Simulation summary

Compound	Case	Functional	Remark	E$_{seg}$ (vs. most stable site in bulk NiSi, negative = bound) [eV]
O at an interstitial site of the asymmetric 104° (2 $\bar{3}$ 5)/($\bar{1}$ 0 $\bar{1}$) grain boundary in NiSi with the MnP structure	rank 3 among 156 sites, lowest MLIP energy first, solute density 0.79 nm⁻²	RPBE	not checked against measurements; the solute changed the boundary's structure; may depend on the cell's size	-1.90